formula, case, method, remark, result
"substrate-free HfO2 film 8 cation layers thick, cut parallel to the (-111) plane of the monoclinic P21/c crystal", bare surfaces, r2SCAN+rVV10, not checked against measurements, "mean bond length in cation layer 1 (counted from the surface, mean of both faces) 2.106 Å; mean bond length in cation layer 2 (counted from the surface, mean of both faces) 2.125 Å; mean bond length in cation layer 3 (counted from the surface, mean of both faces) 2.124 Å; mean bond length in cation layer 4 (counted from the surface, mean of both faces) 2.125 Å"
a free-standing (001) film of 6 cation layers cut from non-polar orthorhombic (Pbcn) ZrO2, "indexed on a 5.0 × 5.6 × 5.2 Å cell, with 1 H2O taken up on each face per 28 Å² cell", r2SCAN+rVV10, not checked against measurements; the Pbcn crystal isn't quite a minimum; it may have no barrier to the lower form; only metastable, "mean bond length in cation layer 1 (counted from the surface, mean of both faces) 2.099 Å; mean bond length in cation layer 2 (counted from the surface, mean of both faces) 2.124 Å; mean bond length in cation layer 3 (counted from the surface, mean of both faces) 2.114 Å"
"freestanding Hf0.5Zr0.5O2 membrane with (001) faces and 12 cation layers, derived from the polar oIII polymorph (Pca2_1)", "polarization along the c axis, alternating Hf/Zr layers, per 26 Å² surface cell: 2 adsorbed H2O per side, 1 H⁺ moved from the positive to the negative side", r2SCAN+rVV10, not checked against measurements, mean bond length in cation layer 1 (counted from the polarization's positive face) 2.137 Å; mean bond length in cation layer 2 (counted from the polarization's positive face) 2.141 Å; mean bond length in cation layer 3 (counted from the polarization's positive face) 2.140 Å; mean bond length in cation layer 4 (counted from the polarization's positive face) 2.140 Å; mean bond length in cation layer 5 (counted from the polarization's positive face) 2.140 Å; mean bond length in cation layer 6 (counted from the polarization's positive face) 2.140 Å